With HSE06 hybrid DFT, we obtain for tetragonal LaRh₂GaGe (space group I4mm) a V/N of 18.7 Å³/atom.